DFT results

Ni7W (space group P-6m2), manganese at the nickel position (Mn_Ni) (site 3 of 3), sublattice concentration 1/21 by DFT-HSE06 (remark: doubtful: the cell isn't fully relaxed) → near-Fermi-level density of states (DOS, window half-width ≈ 0.4 eV) 0.364 states/eV per atom, spin polarization P close to the Fermi level -10.85 %, M_tot per cell 14.67 Bohr magnetons, largest local spin magnetic moment μ_spin 3.948 Bohr magnetons
MgHfZrIn (space group Pmmm) by r2SCAN+SOC → near-Fermi-level density of states (DOS, window half-width ≈ 0.4 eV) 0.760 states/eV per atom
Ba2LaO7Ti2 (space group I4/mmm), neutral hydrogen interstitial (H_i), 24-atom host supercell by HSE12 → near-Fermi-level density of states (DOS, window half-width ≈ 0.4 eV) 0.070 states/eV per atom
NiSiTi (space group P-62m) by BEEF-vdW → near-Fermi-level density of states (DOS, window half-width ≈ 0.4 eV) 0.694 states/eV per atom
Hf4Ti4C5 (space group R3m), Cl substituting for C (site 3 of 3), 1 in 10 by DFT-PBEsol → near-Fermi-level density of states (DOS, window half-width ≈ 0.4 eV) 0.429 states/eV per atom
MnNbPd2 (space group P4/mmm) by DFT (LDA) → near-Fermi-level density of states (DOS, window half-width ≈ 0.4 eV) 0.605 states/eV per atom, spin polarization P close to the Fermi level -63.61 %, largest local spin magnetic moment μ_spin 2.547 Bohr magnetons
Ta4MoSSe9 (space group R3m), neutral S-on-Se antisite (site 1 of 9), 45-atom cell by r2SCAN+D3(BJ)-ATM+SOC → near-Fermi-level density of states (DOS, window half-width ≈ 0.4 eV) 0.497 states/eV per atom
CHf8N7 (space group P2/m) by DFT-r2SCAN → near-Fermi-level density of states (DOS, window half-width ≈ 0.4 eV) 0.214 states/eV per atom
CrWN2 (space group Cm), Cu substituting for Cr, 1 in 8 by DFT-PBEsol → near-Fermi-level density of states (DOS, window half-width ≈ 0.4 eV) 0.410 states/eV per atom, spin polarization P close to the Fermi level -2.75 %, M_tot per cell 2.536 Bohr magnetons, largest local spin magnetic moment μ_spin 2.190 Bohr magnetons
Ta3NbRu4 (space group P4/mmm), Ni substituting for Ru (site 1 of 4), 6.25% Ni by r2SCAN+rVV10 → near-Fermi-level density of states (DOS, window half-width ≈ 0.4 eV) 0.770 states/eV per atom
Mo3S4Te4V (space group Imm2) by r2SCAN+SOC → near-Fermi-level density of states (DOS, window half-width ≈ 0.4 eV) 0.380 states/eV per atom
SSeZr4 (space group C2/m) by GFN1-xTB (tight binding) → near-Fermi-level density of states (DOS, window half-width ≈ 0.4 eV) 2.952 states/eV per atom
AlCoHfRu (space group F-43m), tin at the aluminum position (Sn_Al), sublattice concentration 1/8 by MS-PBEl → near-Fermi-level density of states (DOS, window half-width ≈ 0.4 eV) 0.399 states/eV per atom
MoO8W2 (space group Amm2), nitrogen at the oxygen position (N_O) (site 2 of 6), x_N = 12.5% by MGGAC → near-Fermi-level density of states (DOS, window half-width ≈ 0.4 eV) 0.128 states/eV per atom
InMgNSc2 (space group P4/mmm), neutral indium-on-scandium antisite (In_Sc), 30-atom host supercell by r2SCAN+D3(BJ)-ATM → near-Fermi-level density of states (DOS, window half-width ≈ 0.4 eV) 0.213 states/eV per atom
S7SeSn3Ta (space group P3m1) by DFT-r2SCAN → near-Fermi-level density of states (DOS, window half-width ≈ 0.4 eV) 0.182 states/eV per atom